First-principles data

formula, space group, case, theory, remark, energy of substitution [eV]
FeCo5Ga6, C2/m, "point defect Si_Ga (next to 6 Co and 2 Fe), 1 in every 12 substituted", r2SCAN+SOC, -, -0.46
Pb8S5Se3, P2/m, "P substituting for Se (site 1 of 2), 1 in 6", HSE06, doubtful: it includes the strain energy of another functional's geometry, 2.17
inverse Heusler Fe2CoAl, -, "point defect Ga_Al, 1 in every 8 substituted", r2SCAN, doubtful, 0.37
delta-MoN, P63mc, "Pd substituting for Mo (site 1 of 2), 1 in 16", r2SCAN, doubtful: a reported test of magnetic order or of stability may not show what is said of it, 3.19
Rb2LiCdF6, Fm-3m, "point defect Mg_Li, 1 in every 4 substituted", PBEsol, -, -5.06
D022 NbPd3, I4/mmm, "Hf substituting for Nb, 1 in 9", vdW-DF2, doubtful: it includes the strain energy of another functional's geometry, -1.64
Sc3InAl2N6, Pm, "Ti substituting for Sc (site 2 of 3), 1 in 6", WC, doubtful: it includes the strain energy of another functional's geometry, 1.08
MgHfN2, I41/amd, "point defect Au_Mg, 1 in every 8 substituted", vdW-DF2, doubtful: it includes the strain energy of another functional's geometry, 5.67
Mg2YAu2, I4/mmm, "point defect Ag_Au, 1 in every 10 substituted", r2SCAN, -, 1.15
In5Sn2Bi5, C2/m, "point defect Ge_Bi (12-fold site), 1 in every 15 substituted", HSE06, -, 0.68
YBiO3, C2/c, "point defect Zn_Bi, 1 in every 8 substituted", PBEsol, -, 1.46
Y4RuCu2Zn, R-3m, "point defect Cd_Cu, 1 in every 8 substituted", mBEEF, doubtful: it includes the strain energy of another functional's geometry, -0.18
MgB7, C2/m, "O substituting for B (site 1 of 5), 1 in 56", r2SCAN+D3(BJ)-ATM, -, 1.47
Pb5S2Se2Te, Cm, "Sn substituting for Pb (next to 3 S and 3 Se), 1 in 15", vdW-DF2, doubtful: it includes the strain energy of another functional's geometry, 0.36
wolframite-type ScTaO4, -, "point defect Au_Sc, 1 in every 4 substituted", optB88-vdW, doubtful: it includes the strain energy of another functional's geometry, 11.47
LaPd2Al4Si, P4/nmm, "Sn substituting for Si, 1 in 4", PET-OMAD-S (machine-learned potential), -, 0.42